TaNbVN<sub>3</sub> (P-6m2, hexagonal), P-6m2-type order, 0% pairs of dissimilar atoms | LAK (remark: doubtful: it includes the strain energy of another functional's geometry) | energy of formation: -1.21 eV per atom
MgCr2O4 (I41/amd) | r²SCAN | bulk modulus: 188 GPa [observed: MgCr2O4 (spinel, Fd-3m): bulk modulus 189 GPa]